First-principles data

ωB97M-V/SMD//B3LYP-D4 predicts that the aqueous hydrolysis of the Si-N bond of Si(OSiH3)2(NH2)-NHSiH3 (SiON cluster model) assisted by H3PO4 (3 extra explicit H2O, [etchant] = 1 M, associative pathway) (remark: this method missed its lab check; probably overstates the barrier, as another protonated group would leave first; ωB97M-V's Si-N barriers are far below those from measured etch rates) has a free energy of activation ΔG_act (25 °C, max. rise from reactants or any prior minimum) of 43.9 kJ mol⁻¹, a decadic logarithm of the Eyring–Polanyi rate per bond in s⁻¹ at 25 °C with etchant at 1 mol dm⁻³ of 5.1 and a log k_2 (Eyring, per bond, k_2 in M⁻¹ s⁻¹, 25 °C, infinite dilution) of 9.2.